DFT results

orthorhombic titanium(III) oxychloride (TiOCl) in Pmmn, free-standing 2D crystal, 1 ML by r²SCAN+rVV10 (remark: doubtful: it includes the strain energy of another functional's geometry) => formation energy -2.62 eV per atom
Cl1 P1 W1, W_P^{×} in a sheet, periodic cell with 36 atoms by GGA-PBEsol (remark: doubtful) => work function 5.42 eV
orthorhombic Al4 As3 P1 in Amm2, V_As^{×} (site 2 of 2), supercell size: 32 atoms, reference: pure elements by LDA (remark: doubtful: it includes the strain energy of another functional's geometry) => formation energy 4.27 eV
ZrTiN2 in R-3m, (11-20) surface, 4.7 Å film by GGA-PBEsol (remark: doubtful) => density of states within about 0.2 eV of the Fermi level 0.526 states/eV per atom
magnesium oxide (MgO), (110) slab, t ≈ 7 Å, outermost Mg atoms replaced with Zn by HSE06@PBE => ionization energy 7.10 eV
rhombohedral stannum indium sulfide (In4SnS8) in R3m, P_S (next to 2 In and 1 Sn), site fraction 1/16 by PBE0 => calculated gap between filled and empty levels 0.000 eV, net spin moment of the cell 1.01 μB, largest spin moment on one atom 0.319 μB
WSSe in R3m, sheet, 2 layers by PBE+D3(BJ) (remark: doubtful) => ionization energy 5.60 eV
orthorhombic Ge1 La1 Pt2 Si1(010) surface in Pmm2, 15.1 Å thin film by r²SCAN => density of states within about 0.2 eV of the Fermi level 0.460 states/eV per atom
rhombohedral Al1 Ga1 O3 in R3c, Ge_Al, site fraction 1/8 by r²SCAN => substitution energy 6.84 eV
monoclinic Nb1 O4 Ti1 in Pc by PET-OMat-S (machine-learned potential) => elastic Debye temperature 624.0 K
Ga2NP in P3m1, under -2% of biaxial strain in the (0001) plane by SCAN => density of states within about 0.4 eV of the Fermi level 0.063 states/eV per atom
ZnPb in P4/mmm by MACE-MPA-0 (machine-learned potential) (remark: doubtful) => volume 24.4 Å³ per atom